Simulation summary

## gaseous IO2, name: iodine dioxide
ωB97M-V//ωB97X-D3(BJ) results
proportion of O 2p character in the extra electron's orbital in the optimised anion structure: 57 %
proportion of I 5p character in the extra electron's orbital in the optimised anion structure: 39 %
r.m.s. radius of the attached electron's orbital in the geometry-optimised anion: 1.8 Å

## gaseous CrOF2, name: difluorooxochromium
ωB97M-V//ωB97X-D3(BJ) results
proportion of O 2p character in the extra electron's orbital in the optimised anion structure: 46 %
proportion of Cr 3d character in the extra electron's orbital in the optimised anion structure: 44 %
added-electron orbital character not attributable to occupied free-atom shells (geometry-optimized anion): 6 %
r.m.s. radius of the attached electron's orbital in the geometry-optimised anion: 1.3 Å

## gaseous IrO2I, name: iododioxoiridium
ωB97M-V//ωB97X-D3(BJ) results
proportion of O 2p character in the extra electron's orbital in the optimised anion structure: 50 %
proportion of Ir 5d character in the extra electron's orbital in the optimised anion structure: 48 %
r.m.s. radius of the attached electron's orbital in the geometry-optimised anion: 1.4 Å

## gaseous AsO2, name: arsenic dioxide
ωB97M-V//ωB97X-D3(BJ) results
proportion of O 2p character in the extra electron's orbital in the optimised anion structure: 70 %
proportion of As 4s character in the extra electron's orbital in the optimised anion structure: 14 %
proportion of As 4p character in the extra electron's orbital in the optimised anion structure: 10 %
added-electron orbital character not attributable to occupied free-atom shells (geometry-optimized anion): 6 %
r.m.s. radius of the attached electron's orbital in the geometry-optimised anion: 1.7 Å